Calculated properties

formula  space group  functional  result
trigonal Sc<sub>3</sub>Ir<sub>2</sub>  P-3m1, trigonal  r2SCAN  bulk modulus B<sub>0</sub> 127 GPa
monoclinic As<sub>4</sub>O<sub>5</sub>Cl<sub>2</sub>  P2<sub>1</sub>/c, monoclinic  DD-r²SCANH with spin-orbit coupling  calculated E<sub>g</sub> 5.59 eV